amorphous SiO2 surface bearing 4.1 OH groups per nm², MoO2Cl2 adsorbed on a full inhibitor layer of (dimethylamino)dimethyl(octyl)silane (bound by SiMe2(nOct)(NMe2) + H* → SiC10H23* + C2H7N; 2.8 per nm²), simulation cell cross-section 1.45 nm² by transition-state theory on ωB97M-V//r2SCAN+rVV10 (remark: not checked against measurements; one patch of a glass that a learned potential made; the slab has a lower form; with estimated vibrations) -> Arrhenius activation energy of molecular desorption at 400 °C 0.58 eV, log10(k_des/s⁻¹) for molecular desorption at 250 °C 10.8, log10(k_des/s⁻¹) for molecular desorption at 400 °C 12.1, log10(k_des/s⁻¹) for molecular desorption at 550 °C 12.8
(111) face of TiN with a complete fluorine adlayer in the bulk-continuation nitrogen sites, reaction F* + HfCp(NMe2)3 → NMe2* + Hf(C5H5)F(NMe2)2 (HfCp(NMe2)3 = (cyclopentadienyl)tris(dimethylamido)hafnium), simulation cell cross-section 0.93 nm² by optB88-vdW//r2SCAN+rVV10 (remark: r2SCAN+rVV10 missed its lab check on barriers; a lower path may exist; a structure isn't fully relaxed; crowded by its periodic images) -> activation energy E_a referenced to the adsorbed state 2.55 eV, E_TS − E(separated reactants) 1.61 eV
amorphous HfO2 surface bearing 6.7 OH groups per nm², reaction O-H* + HfCp(NMe2)3 → O-Hf(C5H5)(NMe2)2* + HNMe2 (HfCp(NMe2)3 = (cyclopentadienyl)tris(dimethylamido)hafnium) at a full inhibitor layer of 1-hexyne (bound by BuCCH + OH* → C6H9* + H2O; 5.0 per nm²), less one molecule per cell,, supercell area 1.19 nm², p_gas = 10 Pa by transition-state theory on ωB97M-V//r2SCAN+rVV10 (remark: not checked against measurements; from a constrained structure, not a true saddle; one patch of a glass that a learned potential made; the final products' energy is unknown; with estimated vibrations) -> common logarithm of the net per-site reaction rate in s⁻¹ at 150 °C, competition from other reactions ignored -34.0, common logarithm of the net per-site reaction rate in s⁻¹ at 250 °C, competition from other reactions ignored -28.9, common logarithm of the net per-site reaction rate in s⁻¹ at 350 °C, competition from other reactions ignored -25.4
clean ruthenium (0001) surface, reaction HfCp2Me2 → Hf(C5H5)Me2* + C5H5* (HfCp2Me2 = bis(cyclopentadienyl)dimethylhafnium) at a full inhibitor layer of bis(dimethylamino)dimethylsilane (bound by SiMe2(NMe2)2 → SiC6H17N2* + ½ H2; 1.9 per nm²), less one molecule per cell,, simulation cell cross-section 1.57 nm² by r2SCAN+rVV10 (remark: an unconfirmed saddle) -> Bader charge of the reacting Ru atom at the transition state 0.04 e, Bader charge of the reacting Hf atom at the transition state 1.91 e
clean tungsten (110) surface, tricarbonyl(cycloheptatriene)molybdenum adsorbed on a full inhibitor layer of ethanol (bound by EtOH → C2H5O* + ½ H2; 6.7 per nm²), simulation cell cross-section 1.48 nm² by transition-state theory on optB88-vdW//r2SCAN+rVV10 (remark: not checked against measurements; with estimated vibrations) -> Arrhenius activation energy of molecular desorption at 250 °C 0.63 eV, log10(k_des/s⁻¹) for molecular desorption at 150 °C 10.4, log10(k_des/s⁻¹) for molecular desorption at 250 °C 11.9, log10(k_des/s⁻¹) for molecular desorption at 350 °C 12.8